Calculations on Rb2TeSeS (Cm, No. 8) with r²SCAN+rVV10 yield a magnetic moment per atom of 0.0 μ_B/atom.
With Boltzmann equation in PET-MAD (on a structure that the potential relaxed and DFT didn't), we obtain for Hf2ZrGeO8 (I-42m) (temperature: 300) a thermal-conductivity-weighted median phonon mean free path at 300 K from the BTE with a machine-learning interatomic potential of 4.9 nm.
Calculations on AgO (F-43m) with r²SCAN, from the Fermi surface yield a direction-averaged plasma frequency of 4.15 eV.
Calculations on BaHfSe3 (Pnma, No. 62) with r²SCAN+rVV10 yield a min. optical phonon freq. of 35 cm^-1 and a highest phonon frequency at Γ with the non-analytical term correction of 256 cm^-1.
With r2SCAN, we obtain for MoGaB (I4_1/amd, No. 141) a formation energy of -0.3 eV/atom.
Calculations on K2SCl6 (Fm-3m, No. 225) with r2SCAN yield a crystal density of 2.31 g/cc, a formation energy ΔEcp relative to the most competing phases of -23 meV per atom and a cohesive energy of 2.54 eV/atom.
Calculations on β-Zn2P2O7 (C2/m, No. 12) with HSE06 yield a magnetic moment per atom of 0.0 μ_B/atom.
Calculations on Sr2Ge2SeS3 (P2_1, No. 4) with HSE06 yield a HSE06 band gap of 2.24 eV.
Calculations on Pd2SnTe3Se3 (R3, No. 146) with r²SCAN+rVV10, for the best-conducting or the mean polarisation (remark: above a zero of ε1 at 0.34 eV that is too damped to count) yield an Epl of the lowest plasmon mode (best-conducting or average polarization) of 18.84 eV.
Calculations on CsRbI3 (Cm, No. 8) with r²SCAN+rVV10 yield a formation energy of -1.3 eV/atom.
With r²SCAN+rVV10, we obtain for LiGaH4 (I-4) a formation energy ΔEcp relative to the most competing phases of 34 meV per atom.
With a learned potential, Reuss's bound at 300 K, on a structure that the potential relaxed and DFT didn't, we obtain for La2Ir3Ge4 (Cmcm, No. 63) a Reuss bulk modulus at 300 K from a machine-learning interatomic potential of 138.6 GPa.